Q: What does RPBE on r2SCAN geometries give for a recoiling N atom in Si3N4 (β-Si3N4 structure, on a threefold axis, bonded to 3 Si, 182-atom cell at 0 K, kicked along [0.03 -0.27 0.24 1], 41° from pointing at a bonded neighbour, on a line that passes 0.9 Å from the N atom 2.7 Å ahead, one trajectory after a recoil of 17.2 eV) (remark: not checked against measurements)?
A: The energy stored in the relaxed damage is 7.90 eV.